Computed values

## C22H32N2NiO10 (No. 1)
r2SCAN+rVV10 results
elastic stiffness C45: 1.7 GPa
elastic stiffness C46: -1.5 GPa
elastic stiffness C56: 0.7 GPa

## YCuAl11 (C2/m)
r²SCAN results
elastic stiffness C11: 136 GPa
elastic stiffness C12: 63.8 GPa
elastic stiffness C13: 67.1 GPa
elastic stiffness C22: 142 GPa
elastic stiffness C23: 83.7 GPa
elastic stiffness C33: 110 GPa

## C10H24Mn2O14 (No. 2)
r2SCAN+rVV10 results
elastic stiffness C24: 10.6 GPa
elastic stiffness C25: -5.0 GPa
elastic stiffness C26: -5.9 GPa
elastic stiffness C34: 2.6 GPa
elastic stiffness C35: -3.3 GPa
elastic stiffness C36: -4.6 GPa

## CdZn4Te5 (P3m1)
r2SCAN+rVV10 results
elastic stiffness C11: 78.8 GPa
elastic stiffness C12: 36.9 GPa
elastic stiffness C13: 28.5 GPa
elastic stiffness C33: 99.9 GPa
elastic stiffness C44: 17.2 GPa
elastic stiffness C14: 0.1 GPa

## BiPtAlO6 (No. 163)
r²SCAN results
elastic stiffness C11: 315 GPa
elastic stiffness C12: 110 GPa
elastic stiffness C13: 108 GPa
elastic stiffness C33: 193 GPa
elastic stiffness C44: 121 GPa
elastic stiffness C15: 3.9 GPa

## C10H18O4Sn2 (No. 2)
r2SCAN+rVV10 results
elastic stiffness C11: 20.5 GPa
elastic stiffness C12: 7.5 GPa
elastic stiffness C13: 11.0 GPa
elastic stiffness C22: 31.7 GPa
elastic stiffness C23: 12.6 GPa
elastic stiffness C33: 19.3 GPa

## Y6AsTe3S2 (No. 12)
r2SCAN+rVV10 results
elastic stiffness C44: 63.1 GPa
elastic stiffness C55: 62.8 GPa
elastic stiffness C66: 48.0 GPa
elastic stiffness C15: -24.8 GPa
elastic stiffness C25: 24.8 GPa
elastic stiffness C35: 0.0 GPa

## HgZnTe2 (Pmn21)
r2SCAN+rVV10 results
elastic stiffness C11: 74.3 GPa
elastic stiffness C12: 24.7 GPa
elastic stiffness C13: 39.4 GPa
elastic stiffness C22: 78.9 GPa
elastic stiffness C23: 40.0 GPa
elastic stiffness C33: 62.1 GPa

## ZrTiNi (No. 62)
r²SCAN results
elastic stiffness C44: 55.1 GPa
elastic stiffness C55: 30.8 GPa
elastic stiffness C66: 73.0 GPa

## Mn7F16 (No. 148)
r2SCAN+U results
elastic stiffness C15: 6.0 GPa

## HfTa14Nb (No. 65)
r²SCAN results
elastic stiffness C11: 254 GPa
elastic stiffness C12: 164 GPa
elastic stiffness C13: 162 GPa
elastic stiffness C22: 274 GPa
elastic stiffness C23: 139 GPa
elastic stiffness C33: 276 GPa

## Sc3TiIr4 (No. 123)
r²SCAN results
elastic stiffness C11: 322 GPa
elastic stiffness C12: 92.1 GPa
elastic stiffness C13: 145 GPa
elastic stiffness C33: 269 GPa
elastic stiffness C44: 83.5 GPa
elastic stiffness C66: 75.0 GPa

## Mg2TaPt3Sb3 (No. 9)
r²SCAN results
elastic stiffness C11: 201 GPa
elastic stiffness C12: 84.8 GPa
elastic stiffness C13: 78.4 GPa
elastic stiffness C22: 199 GPa
elastic stiffness C23: 82.0 GPa
elastic stiffness C33: 205 GPa

## Co5CuGa4 (No. 123)
r²SCAN results
elastic stiffness C11: 232 GPa
elastic stiffness C12: 154 GPa
elastic stiffness C13: 141 GPa
elastic stiffness C33: 228 GPa
elastic stiffness C44: 119 GPa
elastic stiffness C66: 121 GPa

## V3Ni4Si4 (No. 71)
r²SCAN results
elastic stiffness C44: 82.7 GPa
elastic stiffness C55: 97.2 GPa
elastic stiffness C66: 120 GPa

## FeRh2Se4 (No. 12)
r²SCAN results
elastic stiffness C44: 60.9 GPa
elastic stiffness C55: 41.5 GPa
elastic stiffness C66: 25.1 GPa
elastic stiffness C15: -18.2 GPa
elastic stiffness C25: 9.6 GPa
elastic stiffness C35: -7.7 GPa

## YNi2In (P63/mmc)
r²SCAN results
elastic stiffness C11: 167 GPa
elastic stiffness C12: 97.1 GPa
elastic stiffness C13: 64.4 GPa
elastic stiffness C33: 111 GPa
elastic stiffness C44: 42.7 GPa

## Zr3CoAl3Si2 (No. 189)
r²SCAN results
elastic stiffness C11: 221 GPa
elastic stiffness C12: 95.6 GPa
elastic stiffness C13: 87.8 GPa
elastic stiffness C33: 238 GPa
elastic stiffness C44: 119 GPa

## C8H16Mn3N6O16 (No. 2)
r2SCAN+U+rVV10 results
elastic stiffness C44: 14.0 GPa
elastic stiffness C55: 18.6 GPa
elastic stiffness C66: 17.7 GPa
elastic stiffness C14: 3.8 GPa
elastic stiffness C15: -7.5 GPa
elastic stiffness C16: -18.7 GPa

## La2Ir3Ga (No. 166)
r²SCAN results
elastic stiffness C11: 246 GPa
elastic stiffness C12: 84.6 GPa
elastic stiffness C13: 114 GPa
elastic stiffness C33: 258 GPa
elastic stiffness C44: 23.5 GPa
elastic stiffness C14: 1.6 GPa

## Au4In2AlSn3 (P3m1)
r²SCAN results
elastic stiffness C11: 104 GPa
elastic stiffness C12: 73.5 GPa
elastic stiffness C13: 57.4 GPa
elastic stiffness C33: 134 GPa
elastic stiffness C44: 17.5 GPa
elastic stiffness C14: -1.2 GPa

## iridium(III) bromide (No. 12)
r2SCAN+rVV10 results
elastic stiffness C11: 77.6 GPa
elastic stiffness C12: 28.5 GPa
elastic stiffness C13: 9.9 GPa
elastic stiffness C22: 78.0 GPa
elastic stiffness C23: 10.6 GPa
elastic stiffness C33: 28.9 GPa

## NdNiIn4 (No. 63)
r²SCAN results
elastic stiffness C44: 29.3 GPa
elastic stiffness C55: 51.2 GPa
elastic stiffness C66: 38.5 GPa

## La2Cu4AlGe3 (No. 115)
r²SCAN results
elastic stiffness C11: 179 GPa
elastic stiffness C12: 44.3 GPa
elastic stiffness C13: 77.5 GPa
elastic stiffness C33: 146 GPa
elastic stiffness C44: 72.7 GPa
elastic stiffness C66: 53.7 GPa

## RhZnGa2 (Cmcm)
r²SCAN results
elastic stiffness C11: 111 GPa
elastic stiffness C12: 101 GPa
elastic stiffness C13: 91.2 GPa
elastic stiffness C22: 239 GPa
elastic stiffness C23: 102 GPa
elastic stiffness C33: 201 GPa

## Ba2SrCaS4 (P2/m)
r2SCAN+rVV10 results
elastic stiffness C46: 11.6 GPa

## Ag4Al5 (No. 2)
r²SCAN results
elastic stiffness C44: 36.1 GPa
elastic stiffness C55: 39.8 GPa
elastic stiffness C66: 29.9 GPa
elastic stiffness C14: 1.7 GPa
elastic stiffness C15: 6.4 GPa
elastic stiffness C16: 5.6 GPa

## Sm3Ru4Ge13 (No. 223)
r²SCAN results
elastic stiffness C11: 203 GPa
elastic stiffness C12: 76.6 GPa
elastic stiffness C44: 58.6 GPa

## o-MgB12C2
r²SCAN results
elastic stiffness C11: 551 GPa
elastic stiffness C12: 33.1 GPa
elastic stiffness C13: 115 GPa
elastic stiffness C22: 569 GPa
elastic stiffness C23: 59.2 GPa
elastic stiffness C33: 581 GPa

## Fe4Co3 (No. 12)
r²SCAN results
elastic stiffness C11: 313 GPa
elastic stiffness C12: 147 GPa
elastic stiffness C13: 121 GPa
elastic stiffness C22: 293 GPa
elastic stiffness C23: 150 GPa
elastic stiffness C33: 321 GPa

## LaY2Ni4Zn2 (No. 12)
r²SCAN results
elastic stiffness C46: 8.9 GPa

## ScCoIrSn (No. 216)
r²SCAN results
elastic stiffness C11: 229 GPa
elastic stiffness C12: 128 GPa
elastic stiffness C44: 98.5 GPa